DFT results

We ran r²SCAN on the (As_{Si}–Va_{Ge}) defect complex in zinc-blende Si0.5Ge0.5 (ordered alloy) (remark: As_Si–v_Ge(0) can rearrange into a lower defect; As_Si–v_Ge(-1) can rearrange into a lower defect) and found that its (0/−1) charge transition level above the VBM is 0.25 eV.
When F on O's site in Sn2O(SO4) (P-421c) (site 8e at 0.15 0.32 0.44) is calculated with HSE, the (+1/−1) charge transition level above the VBM is 1.83 eV and the (+1/−1) charge transition level below the CBM is 2.76 eV.
We ran r2SCAN+rVV10 with HSE06 band edges on Ge_{As} in alpha-As2Se3 (atomic position 4e: 0.37, 0.2, 0.76) and found that its (+1/0) charge transition level above the VBM is 0.70 eV, its (+1/0) charge transition level below the CBM is 1.30 eV and its (0/−1) charge transition level above the VBM is 0.73 eV.
When the (Al_{Si}–B_{Si}) defect complex in Si2N2O (Cmc21) is calculated with HSE, the (+1/0) charge transition level above the VBM is 0.07 eV, the (+1/0) charge transition level below the CBM is 6.53 eV, the (0/−1) charge transition level above the VBM is 0.96 eV, the (0/−1) charge transition level below the CBM is 5.65 eV, the (−1/−2) charge transition level above the VBM is 2.13 eV and the (−1/−2) charge transition level below the CBM is 4.47 eV.